PBEsol on r2SCAN geometries predicts that Be dissolved in molybdenum phosphide (MoP) (P-6m2) (chemical potentials bounded by the elemental phases or spontaneous vacancy formation, competing compounds not considered) (remark: not checked against measurements) has an activation energy for interstitial diffusion at equilibrium under Mo-rich conditions, referenced to the most stable site of 3.11 eV and an activation energy for interstitial diffusion at equilibrium under P-rich conditions, referenced to the most stable site of 1.97 eV.

RPBE on r2SCAN geometries predicts that Mn dissolved in zirconium disilicide (ZrSi2) (Cmcm) (chemical potentials bounded by the elemental phases or spontaneous vacancy formation, competing compounds not considered) (remark: not checked against measurements) has an activation energy for interstitial diffusion at equilibrium under Zr-rich conditions, referenced to the most stable site of 3.65 eV and an activation energy for interstitial diffusion at equilibrium under Si-rich conditions, referenced to the most stable site of 3.65 eV.